r²SCAN+rVV10//rev-vdW-DF2 gives the reaction IrCp(CO)2* → Ir(cyclo[CCHCHCHCH])(CO)2* + H* on Ir(211) precovered with 1.6 (Cp) per nm² (1.82 nm² cell) (remark: the same calculation in rev-vdW-DF2 missed its lab check on clean surfaces' barriers) a barrier height from the adsorbed reactant to the transition state of 0.46 eV, a transition-state energy referenced to the vapour-phase reactant of -4.70 eV and a transition-state energy relative to that on the clean surface, both referenced to the gas phase of 0.11 eV.